Compound, Symmetry, System, Functional, Remark, Result
As_Ga centre near the interface of Al2O3-capped In0.5Ga0.5As(110), -, "interface 2, lower (110) surface of In0.5Ga0.5As adjoining Al2O3: site 0.9 Å within In0.5Ga0.5As, bonded to 3 As + 1 O", HSE06 hybrid DFT, one site in one model; this method missed its lab check, isotropic As-75 hyperfine coupling of the atom with the most spin (charge state -1) 50.8 MHz
missing O atom near the interface of Al2O3 with 4H-SiC(0001), -, "0.8 Å into the amorphous Al2O3 from interface 1, the Si face, (0001), of 4H-SiC against Al2O3, total charge +2, reaction: H in the O vacancy + H on a nearby anion → the vacancy + H2", r2SCAN meta-GGA, one path at one site in one model; not checked against measurements, forward barrier 0.71 eV; reverse barrier 0.30 eV; reaction energy (final less initial state) 0.41 eV
gas-phase ion-pair formation e⁻ + Si(OMe)3(Me-amd) → Si(OMe)2(Me-amd)⁺ + OCH3⁻ + e⁻, -, "Me-amd: N,N'-dimethylacetamidinato", ωB97M-V//ωB97X-D3(BJ), not checked against measurements, thermochemical threshold energy at 0 K 7.50 eV
ZB GaAs, -, "interstitial Ni atom (Ni_{i}), neutral charge state", PBEsol (partly with r2SCAN force constants) + T-matrix, "not checked against measurements; rough, as an atom is too loosely held to be harmonic", "lowest resonant phonon-scattering frequency (sharp or broad, from the scattering phase shifts) 1.5 THz"
H-occupied O vacancy in amorphous In-Ta oxide with In:Ta = 5:1, -, "averaged over sites, Fermi level at E_C, chemical potentials from ½O2 and ½H2", HSE06 hybrid DFT, "a learned potential made the glass; not checked against measurements; single trapped electrons weren't searched, and may be lower in hybrids; at some sites another trap is over 1 eV lower", formation energy (charge -1) 4.59 eV
reaction Ru(EtCp)(dmpd)* + O* → Ru(dmpd)* + cyclo[C(CH2CH3)CHCH(O)CHCH]* on Ru(10-11), -, "dmpd: 2,4-dimethylpentadienyl", harmonic transition-state theory on RPBE//rev-vdW-DF2, "only an estimate, as no saddle converged", "log10 of the forward rate constant in s⁻¹ (200 °C, per site at unit coverages) 0.2; log10 of the forward rate constant in s⁻¹ (300 °C, per site at unit coverages) 2.4; log10 of the forward rate constant in s⁻¹ (400 °C, per site at unit coverages) 4.0; log10 of the backward rate constant in s⁻¹ (300 °C, per site at unit coverages) -8.0"
the first transition state in the aqueous cleavage of the Ta-O bond of TaO(OH)2-OTaO(OH)2 (a cluster model of Ta2O5) by H3PO4, -, "1 further explicit water, etchant at 1 mol/L, a path on which the metal first binds the new group; at this point: Ta-O forms", ωB97M-V/SMD//B3LYP-D4, -, Ta-O Wiberg bond order (bond to the leaving group) 0.89; intrinsic atomic orbital charge on the central Ta 2.00 e; intrinsic atomic orbital charge on the leaving O -0.83 e; Ta-O Wiberg bond order (forming bond) 0.14
4H-SiC, -, "interstitial F atom paired with a S atom occupying a C lattice site (F_{i}–S_{C}), 4H, q = -1, C site (4 × Si at 1.88–1.90 Å)", r2SCAN meta-GGA, -, Bader charge of C (one atom 3.5 Å from the defect's centre) -2.70 e; Bader charge of C (one atom 3.8 Å from the defect's centre) -2.79 e; Bader charge of C (one atom 4.0 Å from the defect's centre) -2.81 e; Bader charge of Si (one atom 4.4 Å from the defect's centre) 2.75 e; Bader charge of C (one atom 5.6 Å from the defect's centre) -2.73 e
wet-etch cleavage of the Ge–O bond of Ge(GeH3)(OH)2–OGeH3 (Ge native-oxide cluster model) by HF(aq), -, "3 additional explicit water molecules, 1 M etchant, associative mechanism", ωB97M-V/C-PCM//B3LYP-D4, this method missed its lab check, "Gibbs energy barrier at 25 °C (largest rise from the reactants or any minimum reached first) 59.2 kJ/mol; log10 of the Eyring rate per bond in s⁻¹ (25 °C, 1 mol/L of etchant) 2.4"
rutile SnO2, -, "Cd atom occupying a Sn lattice site (Cd_{Sn}), total magnetic moment 1 μB for q = -1 and 0 μB for q = -2", DD-r2SCAN + one-dimensional multiphonon theory with HSE06 coupling, "such values missed their lab check badly, and real capture can be far faster", direct multiphonon capture cross-section at 300 K (electron capture at charge -1) 3.9e-24 cm²
polar orthorhombic (Pca21) Hf0.5Zr0.5O2 with Ba on 6.25% of the cation sites and Nb on 12.5% of the cation sites, -, "stress-free, one quasi-random Hf13Zr13Nb4Ba2O64 cell", r2SCAN+rVV10, -, effective coordination number of Ba 6.8; mean bond length of Ba 2.511 Å; effective coordination number of O 3.2; mean bond length of O 2.123 Å
"fluorinated monoclinic HfO2(-111), with 18.3 F per nm²", -, "reaction Hf(PMe3)* + 4 F* → Hf vacancy + HfF4(PMe3)(g) at a top Hf atom (originally bonded to 6 F; already out on the surface, 6.3 Å from its lattice site), in a rebuilt form of the surface, 1.31 nm² cell", HSE06-D3(BJ)//r2SCAN+rVV10, "not checked against measurements; a state may be metastable; the surface has many rebuilt forms, and lower ones may exist; the surface is metastable, as it has a lower form", desorption energy of the etch product 3.26 eV
Ge4Se3S, P-1, "interstitial Pd, an ordered alloy", HSE06 hybrid DFT, -, "distance from the Pd atom to its nearest neighbour, S (charge +2) 2.36 Å; distance from the Pd atom to its nearest neighbour, Ge (charge +1) 2.36 Å; distance from the Pd atom to its nearest neighbour, S (charge 0) 2.29 Å"
reaction N2H4* → 2 NH2* on Ir(111) precovered with 2.5 Me-amd per nm², -, "1.61 nm² cell, Me-amd: N,N'-dimethylacetamidinate", optB88-vdW//rev-vdW-DF2, the same calculation in rev-vdW-DF2 missed its lab check on clean surfaces' barriers; the clean surface's cell may differ in width, "energy of the transition state less that on the clean surface, both relative to the gas 0.56 eV"
"Co(0001) surface under thermal ALD of Co with Co2(CO)8, O2 and CH3OH supplied in turn", -, "doses: 10 Pa for 2 s then 100 Pa for 10 s then 100 Pa for 10 s, with 5 s purges", a mean-field microkinetic model on optB88-vdW//rev-vdW-DF2 (worse than guessing on published processes), "this model missed its lab check; the model has no sink for the precursor's carbon, so any that stays limits growth; saturation is unsure, as dense layers rebuild the surface; unlimited, CVD-like growth from an endless supply of gas, with solid C favoured", net Co growth per cycle (100 °C) 90 atoms/nm²; net Co growth per cycle (200 °C) 46000 atoms/nm²; net Co growth per cycle (300 °C) 170000 atoms/nm²; net Co growth per cycle (400 °C) 160000 atoms/nm²
the reaction Al(C2H5)2I* → Al(C2H5)I* + C2H5* on Al/Cu-terminated θ-CuAl2(101), -, -, r2SCAN+rVV10//rev-vdW-DF2, "the same calculation in rev-vdW-DF2 missed its lab check; the barrier may be far too high, as the path may not begin at the reactant's lowest pose; no saddle was found on the path", energy of the proposed path's top relative to the gas-phase reactant -1.36 eV
Zn2SnO4 (P4122) with 1.56% of the O atoms replaced by Cl (7.7×10²⁰ cm⁻³), -, "periodic array of neutral dopants, site beside 3 Zn and 1 Sn, at the undoped r2SCAN lattice, no spin-orbit coupling", TASK on r2SCAN geometries, not checked against measurements, "band velocity relative to the undoped band's (corrected for the array's band folding, at the Fermi surface) 0.99; spectral weight kept by the unfolded band (at the Fermi surface) 98 %; share of the band on Cl (at the Fermi surface) 1.1 %; share of the band on the replaced atom before doping (at the Fermi surface) 0.8 %"
CH2OH adsorbed on Cl-precovered Mo(110) with 5.3 Cl atoms per nm², -, in-plane cell area 1.12 nm², RPBE//rev-vdW-DF2, "the same calculation in rev-vdW-DF2 missed its lab check on clean surfaces; the layer rearranges into a higher form than its reference, and a lower one may exist", "formation energy (against CH4(g), H2O(g) and H2(g)) 2.00 eV; change in adsorption energy from the clean surface (positive if weaker) 0.67 eV"
h-BN, P63/mmc, "N antisite on the B site (N_{B}), at the measured lattice, charge +1, spin 1/2, about D3h symmetry, nucleus: N with 3 B at 1.42 to 1.46 Å, 2.89 Å from the atom with the most spin, mean of 3 alike", HSE06 hybrid DFT, -, net p spin on the atom (in its PAW sphere) 0.018 electrons
ordered Ga0.875Al0.125As, F-43m, "Sc atom occupying a Ga lattice site (Sc_{Ga}), ordered alloy, 24g, As×4 at 2.46 Å on average", DD-RSH-CAM, -, "distance from the Sc atom to its nearest neighbour, As (charge 0) 2.57 Å; displacement of the Sc atom from the lattice site (charge 0) 0.07 Å"
amorphous Ga-Zn oxide (Ga:Zn = 5:1), -, "O atom (bonded to 3 Ga and 1 Zn; 3.28 Å from the defect) at interstitial H (charge -1; as H on metal; nearest metals Ga at 1.6 Å, Zn at 2.0 Å, Ga at 3.1 Å, Zn at 3.1 Å and Zn at 3.2 Å)", r2SCAN meta-GGA, "such values missed their lab check; a learned potential made the glass; usually not the lowest form at this charge; includes a lasting rearrangement of the glass; the sign means little, as η is near 1", quadrupole coupling C_Q of ¹⁷O 2.93 MHz; field-gradient asymmetry η 0.92
monoclinic HfO2, P21/c, "C on O's site next to Sn on Hf's site, on the O site with 3 Hf neighbours at a mean 2.08 Å, net spin 2 μB at charge 0 and 1 μB at charge -1, in a metastable form at charge -1", r2SCAN meta-GGA, one charge is never the lowest (negative U); the spin is unsure, mass-weighted displacement ΔQ between the charge states (0/-1) 2.47 amu^½ Å; largest displacement of an atom between the charge states (0/-1) 0.14 Å
amorphous Ga2O3 (a-Ga2O3), -, "O atom (bonded to 3 Ga; 3.39 Å from the defect) at an O vacancy with one H 2.3 Å away (charge -1; as H on metal; the missing O was bonded to 3 Ga; the metals nearest to the vacant site are Ga at 1.0 Å, Ga at 1.7 Å, Ga at 3.0 Å, Ga at 3.5 Å and Ga at 3.6 Å)", r2SCAN meta-GGA, "not checked against measurements; a learned potential made the glass; metals trap two of the electrons; includes a lasting rearrangement of the glass; without the cell's charged background, about 0.2 eV higher per unit of positive charge; with the core hole its sign may differ", initial-state O 1s binding-energy shift (relative to its element's mean in the defect-free film) 0.03 eV; initial-state O 1s binding-energy shift (relative to the same atom without the defect) -0.43 eV
gaseous Co(CO)3(NO), -, -, ωB97M-V//PBE0-D3(BJ), spin-contaminated, energy of the triplet relative to the broken-symmetry singlet 85.3 kJ/mol